Calculated properties

When PbMgTeO6 [P312, no. 149] is calculated with HSE06, the calculated E_g (direct) is 1.62 eV. We ran r²SCAN, from the optical spectrum on Nb5Ga3 [I4/mcm, no. 140] and found that its plasma frequency ω_p of the free electrons is 2.79 eV. We ran r2SCAN on TiRh7 [Fm-3m, no. 225] and found that its crystallographic density D_x is 11.54 g/cm^3, its decomposition energy ΔE_d (compound minus competing phases) is -18 meV/atom, its energy of cohesion is 5.70 eV/atom and its total DOS at the Fermi energy is 0.79 per eV per atom. When SrPtSe2 [P4/mbm, no. 127] is calculated with r2SCAN, the net spin moment is 0.0 μB/atom. We ran r2SCAN on InGa3Se6 [P1, no. 1] and found that its E_f is -0.7 eV/atom. We ran PBEsol on SrCa2Pd [Cmcm, no. 63] and found that its calculated band gap is 0.0 eV. We ran r2SCAN on TiIrGa [F-43m, no. 216] and found that its mean atomic volume is 18 A^3/atom. We ran an independent-particle absorption spectrum (r²SCAN, shifted to HSE06's gap) on rutile SnO2 (gap: HSE06, wavelength: 589, thickness: 500) and found that its calculated blueshift of the optical absorption onset from the electronic band gap is 0.78 eV, its spread of the absorption onset energy E_onset between polarisations is 0.67 eV, its linear absorption coefficient at a wavelength of 589 nm is 0.00 per μm, its theoretical maximum solar cell efficiency for a film 500 nm thick is 0.7 %, its refractive index at a wavelength of 589 nm is 1.98 and its optical anisotropy Δn (589 nm) is 0.074. Experiment gives it a refractive index of 2.1 and a size of the birefringence of 0.097 (cassiterite (rutile), at 589 nm). We ran r2SCAN on CaMgGa3 [I-4m2, no. 119] and found that its E_f is -0.4 eV/atom. We ran Boltzmann equation in PET-MAD (on a structure that the potential relaxed and DFT didn't) on thortveitite-type Y2Si2O7 (temperature: 600) and found that its phonon mean-free-path at a normalised accumulated thermal conductivity of 0.5 at 600 K (Peierls–Boltzmann equation, ML interatomic potential) is 15.1 nm. When monoclinic TaTe2 [C2/m, no. 12] is calculated with r2SCAN, the current spin polarization P (majority minus minority) is 0.0 %, the lowest plasma frequency ω_p along any direction is 1.42 eV, the highest Drude plasma frequency along any direction is 3.50 eV, the ρλ is 38.6 10⁻¹⁶ Ω m², the minimum ρλ over the transport axes is 18.7 10⁻¹⁶ Ω m² and the ρλ along the worst axis is 86.3 10⁻¹⁶ Ω m². We ran optB86b-vdW on IrF4 [Fdd2, no. 43] and found that its E_f is -1.4 eV/atom. When orthorhombic ZnSnN2 [Pna21, no. 33] (temperature: 300) is calculated with r2SCAN, the highest principal lattice thermal conductivity (LTC) at 300 K from an r2SCAN phonon BTE calculation is 46.52 W/m·K, the r2SCAN-BTE orientationally averaged lattice thermal conductivity at 300 K in the isotopically pure limit is 53.07 W/m·K, the four-phonon scattering rate of heat-carrying phonons normalized to their total rate at 300 K (Boltzmann equation, r2SCAN functional) is 6 % and the phonon mean free path at 50% cumulative lattice thermal conductivity at 300 K (BTE, r2SCAN) is 283.4 nm. We ran PBEsol on TiIrSn4 [P4/nbm, no. 125] and found that its mean atomic volume is 20 A^3/atom. When TlBAs2 [I-42d, no. 122] is calculated with a fit to the RPA's screening (on r²SCAN's bands), the inverse screening length μ is 1.24 Å⁻¹. We ran PBEsol, for the best-conducting or the mean polarisation on SrPd2Al2 [I4/mmm, no. 139] (wavelength: 633, thickness: 10) (remark: above a zero of ε1 at 3.34 eV that is too damped to count) and found that its lowest plasmon energy for the most conductive or the average polarisation is 12.63 eV. When CsRh2PbBi [P4/nmm, no. 129] is calculated with r2SCAN, the crystallographic density D_x is 8.48 g/cm^3, the decomposition energy ΔE_d (compound minus competing phases) is 46 meV/atom, the energy of cohesion is 3.57 eV/atom and the total DOS at the Fermi energy is 0.32 per eV per atom. We ran r2SCAN on LiCuZn2 [Pmma] and found that its net spin moment is 0.0 μB/atom. When Rb2TiO3 [Cmcm, no. 63] is calculated with HSE06, the calculated band gap is 5.2 eV. We ran r2SCAN on CuTaO2F2 [Cmcm, no. 63] and found that its mean atomic volume is 13 A^3/atom. We ran r2SCAN on Zn3(BO3)2 [P-1, no. 2] and found that its E_f is -2.1 eV/atom. When Zr5Bi3P [P63/mcm] is calculated with PBEsol, quasi-harmonic to first order, the mean linear thermal expansivity at 300 K calculated with the PBEsol functional is 10.3 ppm/K, the average linear thermal expansion coefficient from 300 to 1000 K calculated with PBEsol is 10.6 ppm/K, the average Grüneisen parameter at 300 K (PBEsol) is 1.73 and the (∂P/∂T)_V at 300 K from PBEsol is 3.21 MPa/K. We ran HSE06 on InTiO(PO4) [Pna21] and found that its calculated E_g (direct) is 2.31 eV. We ran HSE06 on Ba4Ti3O10 [Fmm2] and found that its calculated band gap is 3.8 eV.